DFT results

VNbC2 in P-6m2; GGA-PBEsol; wavenumber of the lowest-lying optical phonon at the Brillouin zone centre (negative if imaginary): 209.5 cm-1
Co3RuSi8 in Cmmm; GFN1-xTB (tight binding); wavenumber of the lowest-lying optical phonon at the Brillouin zone centre (negative if imaginary): -25.58 cm-1
KS in P63/mmc; GGA-PBEsol; wavenumber of the lowest-lying optical phonon at the Brillouin zone centre (negative if imaginary): 57.18 cm-1; average high-frequency dielectric constant: 3.461; mean long-wavelength refractive index: 1.861
ordered Sn0.5Ge0.25Si0.25 in R3m, under 1 GPa; GGA-PBEsol; wavenumber of the lowest-lying optical phonon at the Brillouin zone centre (negative if imaginary): 43.72 cm-1
PbGe9 in Imm2; PET-OMat-S (machine-learned potential); wavenumber of the lowest-lying optical phonon at the Brillouin zone centre (negative if imaginary): 36.32 cm-1
Te3MoO12 in P4/mmm; PET-OMat-S (machine-learned potential); wavenumber of the lowest-lying optical phonon at the Brillouin zone centre (negative if imaginary): -200.1 cm-1
D022 MoAl3; r²SCAN; wavenumber of the lowest-lying optical phonon at the Brillouin zone centre (negative if imaginary): 204.4 cm-1
LiC in Immm, -2% biaxial strain in the (001) plane; GGA-PBE; wavenumber of the lowest-lying optical phonon at the Brillouin zone centre (negative if imaginary): 277.1 cm-1
AuCuSn2 in Pmma; GGA-PBEsol; wavenumber of the lowest-lying optical phonon at the Brillouin zone centre (negative if imaginary): 32.35 cm-1
ordered Ga0.5Al0.5N in P3m1, +1.5% uniaxial deformation along [1-100], cell otherwise fixed; GGA-PBEsol; wavenumber of the lowest-lying optical phonon at the Brillouin zone centre (negative if imaginary): 181.8 cm-1
ordered AlTe0.5Se0.5 in R3m; MACE-MPA-0+D3(BJ) (machine-learned potential); wavenumber of the lowest-lying optical phonon at the Brillouin zone centre (negative if imaginary): 59.19 cm-1
TiTa2Nb3N6 in P3m1; PET-MAD-S 1.6 (machine-learned potential); wavenumber of the lowest-lying optical phonon at the Brillouin zone centre (negative if imaginary): 73.56 cm-1